First-principles data

We ran DD-PBE0 on HSE06 geometries on C at an interstitial site (C_i) in α-quartz silica (space group P3221) (charge -1, spin 1/2, about C1 symmetry, nucleus: C with 1 O at 1.33 Å and 2 Si at 1.81 Å, part of the defect and with the most spin) and found that its ¹³C Fermi contact term a is 50.2 MHz, its anisotropic ¹³C HFC A_aniso (A∥ = A_iso + 2A_aniso) is 57.4 MHz and its spin density integrated over the atom's Voronoi cell is 0.636 electrons.
We ran DD-r²SCAN on an In-on-Zn antisite (InZn) in IGZO (space group P2/m) (with its cations ordered, in its lowest form at each charge) (remark: not checked against measurements) and found that its algebraically smallest eigenvalue of P_ij, the elastic dipole tensor, in the +1 charge state with E_F at the valence-band edge (positive if the crystal expands) is 6.1 eV, its P_2 (principal elastic dipole components ordered P_1 ≤ P_2 ≤ P_3, positive = expansive), q = +1, E_F = E_VBM is 8.5 eV and its highest principal component of the elastic dipole tensor, P_max (charge state +1, Fermi level at the valence band maximum, positive for expansion of the host) is 12.8 eV.
We ran RPBE on an ordered alloy with In on 1 of 8 Al sites in AlN (space group P63mc) (wurtzite structure, neutral Al7InN8 cell of symmetry P3m1, in tension along [0001], other stresses relaxed) and found that its true stress at 13.8% elongation is 29.8 GPa.
We ran RPBE//rev-vdW-DF2 on *Mo(NH)F + *H → *Mo(NH) + *HF over Mo/N-terminated β-phase Mo2N(001) (remark: this method puts whole depositions too far uphill; the program warned about an electronic state) and found that its reaction energy with each species adsorbed separately is 2.37 eV.